1. MgI<sub>2</sub> (magnesium iodide) (Fd-3m, cubic): a fit to the RPA's screening (on r²SCAN's bands) inverse screening length μ 1.17 Å⁻¹
2. CaMg<sub>9</sub>O<sub>10</sub> (Pmmm, orthorhombic): a fit to the RPA's screening (on r²SCAN's bands) inverse screening length μ 1.44 Å⁻¹
3. BaAl<sub>2</sub>O(BO<sub>3</sub>)<sub>2</sub> (R32, rhombohedral): a fit to the RPA's screening (on r²SCAN's bands) inverse screening length μ 1.32 Å⁻¹
4. TlCaCl3 (Cmcm): a fit to the RPA's screening (on r²SCAN's bands) inverse screening length μ 1.25 Å⁻¹
5. LuBi<sub>2</sub>O<sub>4</sub>I (P4/mmm, tetragonal): a fit to the RPA's screening (on r²SCAN's bands) inverse screening length μ 1.32 Å⁻¹
6. GaGeTe (R-3m): a fit to the RPA's screening (on r²SCAN's bands) inverse screening length μ 1.16 Å⁻¹
7. Li<sub>2</sub>AgI<sub>3</sub> (P-3m1, trigonal): a fit to the RPA's screening (on r²SCAN's bands) inverse screening length μ 1.20 Å⁻¹
8. NaAgI<sub>2</sub> (Cmmm, orthorhombic): a fit to the RPA's screening (on r²SCAN's bands) inverse screening length μ 1.17 Å⁻¹
9. cristobalite-type BPO4 (I-4): a fit to the RPA's screening (on r²SCAN's bands) inverse screening length μ 1.46 Å⁻¹
10. SrAgP (P6<sub>3</sub>/mmc, hexagonal): a fit to the RPA's screening (on r²SCAN's bands) inverse screening length μ 1.26 Å⁻¹
11. Rb2SbBrCl4 (I4mm): a fit to the RPA's screening (on r²SCAN's bands) inverse screening length μ 1.21 Å⁻¹
12. As<sub>8</sub>P<sub>8</sub>Te<sub>4</sub> (P-1, triclinic): a fit to the RPA's screening (on r²SCAN's bands) inverse screening length μ 1.16 Å⁻¹
13. rock-salt AgCl (Fm-3m): a fit to the RPA's screening (on r²SCAN's bands) inverse screening length μ 1.37 Å⁻¹
14. Ra2BaI6 (P-3m1): a fit to the RPA's screening (on r²SCAN's bands) inverse screening length μ 1.15 Å⁻¹
15. InBr (indium(I) bromide) (Pm-3m, cubic): a fit to the RPA's screening (on r²SCAN's bands) inverse screening length μ 1.16 Å⁻¹
16. LiGa<sub>2</sub>IBr<sub>6</sub> (P2<sub>1</sub>, monoclinic): a fit to the RPA's screening (on r²SCAN's bands) inverse screening length μ 1.13 Å⁻¹